Simulation summary

formula  space group  method  bulk modulus [GPa]
HfZr3C2Sb2  P3m1  DFT-r2SCAN  145